r2SCAN+rVV10 predicts that a single Ni adatom on Ag(110) (remark: this method missed its lab check on metal adatoms; the adatom is metastable, as it's lower once it enters or rearranges the surface) has a ΔE_ads from the free atom (negative = exothermic) of -3.284 eV.